First-principles data

* monoclinic Br4 Cl2 Lu1 Y1 (space group C2, No. 5): LAK (remark: doubtful: it includes the strain energy of another functional's geometry) mixing energy relative to YClBr2 and LuClBr2 in the C2/m structure 0.527 meV atom⁻¹